- Sc2AlZr2N5 (C2/m), spin-orbit: if heavy: r2SCAN resistivity at 300 K of a square wire 8 nm wide in r2SCAN, with any correction for spin-orbit coupling 34.0 μΩ cm
- Li5Ag4Sb3 (P3m1): Meep, on r2SCAN wire-grid extinction ratio at 365 nm 46.0 dB, wire-grid transmittance at 365 nm 61 %
- MgZn2O3 (Cmc2_1): HSE06+D3 (remark: with a line 88% as strong at 451 cm⁻¹) frequency of the strongest infrared line in HSE06 416 cm⁻¹
- MoO(SO4) (P21/m), temperature: 300: HSE06 (remark: without scattering by spins) lattice thermal conductivity in its best direction at 300 K by the Boltzmann equation in HSE06 4.03 W/(m K), mean lattice thermal conductivity with one isotope of each element at 300 K by the Boltzmann equation in HSE06 2.87 W/(m K), lattice thermal conductivity along a at 300 K by the Boltzmann equation in HSE06 4.02 W/(m K), lattice thermal conductivity along b at 300 K by the Boltzmann equation in HSE06 2.86 W/(m K), lattice thermal conductivity along c at 300 K by the Boltzmann equation in HSE06 1.65 W/(m K)